compound, space group, system, method, remark, electronic permittivity with the gap widened to HSE06's, static permittivity with the gap widened to HSE06's
CsPrMgCd₂S₅, "P3m1, #156", carriers: electrons, "PBEsol, with the gap widened to HSE06's", 4f levels left out, 4.7, 11.1
β-gallium monosulfide, "P6₃/mmc, #194", -, "PBEsol, with the gap widened to HSE06's", -, 5.9, 8.2
ordered In₀.₅Ga₁.₅O₃, "R3, #146", carriers: electrons, "PBEsol, with the gap widened to HSE06's", -, 4.1, 14.7
alpha-titanium nitride bromide, -, carriers: electrons, "PBEsol, with the gap widened to HSE06's", -, 7.0, 33.9
ZnBe₃Se₄, "P6₃mc, #186", carriers: holes, "PBEsol, with the gap widened to HSE06's", -, 5.7, 7.7
TmAgTe₂, "P3m1, #156", carriers: holes, "PBEsol, with the gap widened to HSE06's", 4f levels left out, 9.0, 17.4
alpha-plumbous oxide, "P4/nmm, #129", -, "PBEsol, with the gap widened to HSE06's", -, 5.9, 17.5
RbAuS, "Cmcm, #63", carriers: holes, "PBEsol, with the gap widened to HSE06's", -, 4.0, 9.8